r2SCAN+rVV10 with PBEsol's Born charges and ε∞ run on terbium scandate (TbScO3) (space group #62) finished: εs (at 0 K) = 25
r2SCAN-D4//ωB97X-D3(BJ) run on ZnCl⁺ + OH + 2e⁻ channel in electron ionization of gas-phase ZnCl(OH) (remark: not checked against measurements) finished: thermochemical reaction threshold ΔE(0 K) = 13.15 eV
r2SCAN with semicore states run on amorphous In-Ga-Zn oxide (In:Ga:Zn = 4:2:3), O atom (bonded to 1 Ga and 2 Zn at 1.82 to 1.98 Å), defect-free, quenched sample 5 (remark: such values missed their lab check; a learned potential made the glass) finished: ¹⁷O quadrupole coupling C_Q (eQV_zz/h) = 6.16 MHz
HSE06 run on hafnium silicate (HfSiO4) (space group #141), N at the O position, charge 0, spin 1/2, about Cs symmetry, nucleus: N with 1 Si at 1.71 Å and 2 Hf at 2.16 to 2.27 Å, part of the defect and with the most spin finished: ¹⁴N principal hyperfine coupling constant (smallest in magnitude) = -16.4 MHz, ¹⁴N A-tensor eigenvalue of intermediate magnitude = -17.7 MHz, ¹⁴N hyperfine A-tensor eigenvalue with the largest absolute value = 98.6 MHz, core spin-polarisation contribution to the ¹⁴N Fermi contact term = -38.2 MHz
r2SCAN+rVV10 run on monoclinic P21/c Hf0.5Zr0.5O2 with 3.12% cation-site Mg doping and 1.56% of O sites vacant for charge compensation, stress-free, one quasi-random Zr16Hf15MgO63 cell finished: mean Bader charge on Mg atoms = 1.77 e, mean Bader charge on Hf atoms = 2.72 e, mean Bader charge on Zr atoms = 2.68 e, mean Bader charge on O atoms = -1.36 e
r2SCAN on r2SCAN+rVV10 geometries run on bare RuAl(110) surface, N atom (bonded to 2 C and Ti; N-C 1.45 Å, N-Ti 1.99 Å) of intact adsorbed Ti(NMe2)4, coverage 1.00 per nm² finished: net Bader charge of the nitrogen atom in the ground state = -1.22 e
TASK on r2SCAN geometries run on GaN (space group P63mc) with 2.08% O occupancy of the N sites (9.2×10²⁰ O atoms per cm³), periodic array of neutral dopants, at the undoped r2SCAN lattice, no spin-orbit coupling (remark: the same calculation in HSE06 missed its lab check) finished: calculated energy gap change of the dopant-free host with an equal number of excess electrons in a homogeneous neutralizing background = -0.034 eV, optical band gap widening (undoped host, same electron concentration, jellium background) = 1.285 eV, m*_opt (undoped host + jellium, same electron concentration) = 0.405 m_0, unscreened Drude plasma energy with the dopants replaced by jellium at the same free-electron density = 1.76 eV
LDA run on wurtzite AlN co-doped with Ca (12.5% of cation sites) and Sn (12.5% of cation sites), stress-free, one quasi-random Al36Ca6Sn6N48 cell (remark: the same calculation in r2SCAN+rVV10 missed its lab check) finished: ion-clamped dielectric constant perpendicular to c = 5.12, ε∞ (E ∥ c) = 5.35
CCSD(T)//PBE0-D3(BJ) run on gas-phase reaction Be(NEtMe)2 → BeH(NEtMe) + MeN=CHMe (remark: not checked against measurements; the saddle lies below the separated products) finished: single-step barrier height in enthalpy at 298 K = 159.1 kJ mol⁻¹
HISS run on a-InGaZnO (In:Ga:Zn = 10:1:1) with one O atom replaced by N, at an O site originally bonded to In at 2.11 Å, In at 2.18 Å, In at 2.20 Å, In at 2.44 Å (remark: a learned potential made the glass; not checked against measurements, and a related check on crystals missed; a single hole may be bound too weakly; one site in one model) finished: donor level (1+/0) below Ec = 0.37 eV, acceptor level (0/1−) below Ec = 0.62 eV, donor level (1+/0) above Ev = 2.47 eV, acceptor level (0/1−) above Ev = 2.22 eV
harmonic transition-state theory on optB88-vdW//rev-vdW-DF2 run on P2* → 2 P* on Al/Rh-terminated RhAl(110) (remark: the same calculation in rev-vdW-DF2 missed its lab check on barriers) finished: log10 of the site-normalized backward rate constant in s⁻¹ at unit coverages, 300 °C = 8.1
PBEsol run on Mn substituting for Al at the Σ3 (112)[1-10] symmetric tilt grain boundary in CsCl-type NiAl, 1.24 solute atoms per nm² (remark: not checked against measurements) finished: E_seg (best site, relative to the matching site in bulk NiAl, negative if bound) = -0.15 eV